First-principles data

With DFT (r2SCAN), we obtain for CoPtPd2Si5 (#156) ([0001] axis strained uniaxially by -1.5%) a unit-cell parameter a of 3.758 angstrom, a lattice parameter c of 11.17 angstrom, a ρ_calc of 7.379 g/cm³, a mean nearest-neighbour (NN) spacing of 2.342 angstrom, a shortest Co–neighbor distance in the first coordination shell of 2.142 angstrom and a longest center-to-vertex distance in the Co coordination polyhedron of 2.636 angstrom.